{"formula": "orthorhombic Al4BaS7", "sg": "Pmn2_1", "case": "at T = 600 K", "xc": "r2SCAN", "frequency below which heat is carried (50%) [cm-1]": 132, "frequency below which heat is carried (90%) [cm-1]": 433}
{"formula": "hexagonal PtS2", "sg": "P6_3mc", "case": "at T = 600 K", "xc": "r²SCAN+rVV10", "frequency below which heat is carried (50%) [cm-1]": 82, "frequency below which heat is carried (90%) [cm-1]": 128}
{"formula": "tetragonal Ti2ZnLa2O8", "sg": "P-4m2", "case": "at T = 300 K", "xc": "r2SCAN", "frequency below which heat is carried (50%) [cm-1]": 60, "frequency below which heat is carried (90%) [cm-1]": 319}
{"formula": "monoclinic InBiSr2O6", "sg": "P2_1/c", "case": "at T = 600 K", "xc": "r2SCAN", "frequency below which heat is carried (50%) [cm-1]": 56, "frequency below which heat is carried (90%) [cm-1]": 241}
{"formula": "trigonal SbB2O4F", "sg": "P3_2", "case": "at T = 300 K", "xc": "r2SCAN", "frequency below which heat is carried (50%) [cm-1]": 52, "frequency below which heat is carried (90%) [cm-1]": 276}
{"formula": "α-MnTe", "sg": "P63/mmc", "case": "at 300 K", "xc": "r²SCAN+rVV10", "frequency below which heat is carried (50%) [cm-1]": 62, "frequency below which heat is carried (90%) [cm-1]": 122}
{"formula": "r-BS", "case": "at T = 300 K", "xc": "r²SCAN+rVV10", "frequency below which heat is carried (50%) [cm-1]": 152, "frequency below which heat is carried (90%) [cm-1]": 278}
{"formula": "monoclinic AgS2", "sg": "C2/m", "case": "at T = 300 K", "xc": "r²SCAN+rVV10", "frequency below which heat is carried (50%) [cm-1]": 46, "frequency below which heat is carried (90%) [cm-1]": 82}
{"formula": "orthorhombic SnSrSe3", "sg": "Pnma", "case": "at T = 600 K", "xc": "r²SCAN+rVV10", "frequency below which heat is carried (50%) [cm-1]": 43, "frequency below which heat is carried (90%) [cm-1]": 120}
{"formula": "forsterite (Mg2SiO4)", "sg": "Pnma", "case": "at T = 600 K", "xc": "r2SCAN", "frequency below which heat is carried (50%) [cm-1]": 122, "frequency below which heat is carried (90%) [cm-1]": 267}
{"formula": "trigonal ZnCuLaP2", "sg": "P3m1", "case": "at T = 300 K", "xc": "r2SCAN", "frequency below which heat is carried (50%) [cm-1]": 62, "frequency below which heat is carried (90%) [cm-1]": 100}
{"formula": "orthorhombic Ta2MgO6", "sg": "Pmn2_1", "case": "at T = 300 K", "xc": "r2SCAN", "frequency below which heat is carried (50%) [cm-1]": 78, "frequency below which heat is carried (90%) [cm-1]": 161}